{"compound": "amorphous InGaZnO4 with a low mass density of 4.75 g cm⁻³", "system": "O atom (bonded to 2 Ga and 1 Zn; 2.90 Å from the defect) at an O vacancy holding one H (charge -1; as H on metal; the missing O was bonded to 2 In, 1 Ga and 1 Zn; nearest metals Ga at 1.7 Å, Zn at 2.6 Å, In at 2.6 Å, In at 3.0 Å and Zn at 3.4 Å)", "method": "LAK on r2SCAN geometries", "remark": "such values missed their lab check; a learned potential made the glass; it may ionize in a larger cell; metals trap two of the electrons, and in HSE06 such forms are almost never as stable as charge +1; includes a lasting rearrangement of the glass", "¹⁷O C_Q [MHz]": 4.99}